PuFe2 (Fd-3m): calculated and measured properties

Net moment
- lab: 0.757 μB (saturation moment per atom, cubic Laves phase (MgCu2 type), magnetization)
- lab: 0.767 μB (saturation moment per atom, C15 Laves (MgCu2 type))
- calculated, r2SCAN: 0.35 μB/atom

Density
- lab: 12.53 g/cm³ (Cu2Mg type, X-ray)
- calculated, r2SCAN: 12.19 g/cm³